## m-zirconia, under uniaxial strain of -1% in the [010] direction
rigid-ion Morse (force field) results
total energy per atom referenced to zero strain: 0.952 meV atom⁻¹
uniaxial tensile stress (negative in compression): -2.198 GPa

## InCdScO4 in R3m, biaxially strained by -3% in the (11-20) plane, cell otherwise fixed
DFT-PBEsol results
total energy per atom referenced to zero strain: 26.92 meV atom⁻¹
avg. in-plane stress (+ = tension): -10.76 GPa

## Ti2WNbO8 in Pm, -1% (001) biaxial strain
PET-OMat-S (machine-learned potential) results
total energy per atom referenced to zero strain: 1.736 meV atom⁻¹
avg. in-plane stress (+ = tension): -2.295 GPa

## W4SSe7 in P3m1, biaxially strained by +2% in the (0001) plane, cell otherwise fixed
PET-OMAD-S+D3(BJ) (machine-learned potential) results
total energy per atom referenced to zero strain: 12.35 meV atom⁻¹
avg. in-plane stress (+ = tension): 5.114 GPa

## AlSiGeTaO8 in I-4m2, +0.5% biaxial strain in the (001) plane
DFT-r2SCAN results
total energy per atom referenced to zero strain: 0.608 meV atom⁻¹
avg. in-plane stress (+ = tension): 2.278 GPa

## TiSnPb2O6 in Pmm2, +0.8% (001) biaxial strain
DFT-PBE results
total energy per atom referenced to zero strain: 0.878 meV atom⁻¹
avg. in-plane stress (+ = tension): 1.093 GPa

## ZrSrN2 in R-3m, biaxially strained by -2.4% in the (0001) plane, cell otherwise fixed
BLYP results
total energy per atom referenced to zero strain: 21.02 meV atom⁻¹
avg. in-plane stress (+ = tension): -9.649 GPa

## In2PAs in P3m1, +2% biaxial strain in the (0001) plane
DFT (LDA) results
total energy per atom referenced to zero strain: 8.044 meV atom⁻¹
avg. in-plane stress (+ = tension): 2.429 GPa

## SnSi2O6 in C222, biaxially strained by +3% in the (100) plane, cell otherwise fixed
DFT-PBE results
total energy per atom referenced to zero strain: 15.63 meV atom⁻¹
avg. in-plane stress (+ = tension): 5.259 GPa

## MnFe in P4/mmm, +2.4% uniaxial strain along [001]
MEAM (force field) results
total energy per atom referenced to zero strain: 1.672 meV atom⁻¹
uniaxial tensile stress (negative in compression): 1.923 GPa

## SnIn in Cmme, -3% (100) biaxial strain
DFT-PBE results
remark: doubtful
total energy per atom referenced to zero strain: 4.935 meV atom⁻¹

## MoNbCSi in R3m, -3.6% (11-20) biaxial strain
PET-MAD-S 1.6 (machine-learned potential) results
total energy per atom referenced to zero strain: 37.97 meV atom⁻¹
avg. in-plane stress (+ = tension): -13.23 GPa

## Ga3Ni9C in P4/mmm, -0.75% (001) biaxial strain
PET-OMat-S (machine-learned potential) results
total energy per atom referenced to zero strain: 0.909 meV atom⁻¹
avg. in-plane stress (+ = tension): -1.751 GPa

## SiO2 (silica) in Fd-3m, biaxially strained by +2% in the (110) plane, cell otherwise fixed
PET-OMAD-S+D3(BJ) (machine-learned potential) results
total energy per atom referenced to zero strain: 13.98 meV atom⁻¹
avg. in-plane stress (+ = tension): 6.316 GPa

## 24R-silicon carbide, -1% (0001) biaxial strain
PET-MAD-S 1.6+D3(BJ) (machine-learned potential) results
total energy per atom referenced to zero strain: 3.641 meV atom⁻¹
avg. in-plane stress (+ = tension): -5.813 GPa

## ZnGeN2 (zinc germanium nitride) in P21/c, under uniaxial strain of -1% in the [100] direction
PET-MAD-S 1.6 (machine-learned potential) results
total energy per atom referenced to zero strain: 0.700 meV atom⁻¹
uniaxial tensile stress (negative in compression): -1.872 GPa